Calculated properties

Q: What does GAM give for a (100)-oriented Hf₂Zr₂CN surface in Cmmm, No. 65 (t_film = 7.5 Å)?
A: The WF is 3.38 eV.